First-principles data

r2SCAN with HSE06 band edges predicts that interstitial Al in Bi2Al4O9 in Pbam (in the growth that favours it most) (remark: further charges may be stable) has a defect formation energy with E<sub>F</sub> halfway between the VBM and CBM of 3.52 eV.
r2SCAN+rVV10 with HSE06 band edges gives Li on Hg's site in HgCd2SeS2 in Cmc21 (in the growth that favours it most) (remark: further charges may be stable) a defect formation energy with E<sub>F</sub> halfway between the VBM and CBM of 0.32 eV.
r2SCAN+rVV10 with HSE06 band edges gives nitrogen substituting for sulfur in Sr<sub>5</sub>SeS<sub>4</sub> in No. 12 (4i site at (0.2, 0, 0.3), under the growth conditions most favorable for the defect) (remark: further charges may be stable) a defect formation energy with E<sub>F</sub> halfway between the VBM and CBM of 1.43 eV.
r2SCAN with HSE06 band edges predicts that an interstitial hydrogen atom in CuPt-type InGaP<sub>2</sub> (under the most favorable growth conditions for the defect) has a defect formation energy with E<sub>F</sub> halfway between the VBM and CBM of 1.64 eV.
r2SCAN with HSE06 band edges predicts that an oxygen monovacancy in Mg<sub>3</sub>WO<sub>6</sub> in No. 148 (18f site at (0.02, 0.2, 0.4), most favorable growth conditions for the defect) (remark: further charges may be stable) has a defect formation energy with E<sub>F</sub> halfway between the VBM and CBM of -0.42 eV.
r2SCAN+rVV10 with HSE06 band edges gives an antimony monovacancy in Sb<sub>4</sub>Se<sub>3</sub>S<sub>3</sub> in No. 26 (2b lattice site, (x, y, z) = (0.5, 0.42, 0.94), growth limit where this defect forms most easily) (remark: further charges may be stable) a defect formation energy with E<sub>F</sub> halfway between the VBM and CBM of 0.61 eV.
r2SCAN with HSE06 band edges gives antisite sulfur on the selenium sublattice in MgZnSeS in No. 160 (under the most favorable growth conditions for the defect) a defect formation energy with E<sub>F</sub> halfway between the VBM and CBM of 0.12 eV.
r2SCAN with HSE06 band edges predicts that S on N's site in Zr2ON2 in P1 (site 1a at 0.49 0.8 0.52, in the growth that favours it most) has a defect formation energy with E<sub>F</sub> halfway between the VBM and CBM of 1.56 eV.